Simulation summary

## anatase TiO2 [I41/amd], Ce on Ti's site
DD-RSH-CAM results
shortest Ce–O separation, defect charge 0: 2.13 angstrom
Ce off-site displacement, q = 0: 0.00 angstrom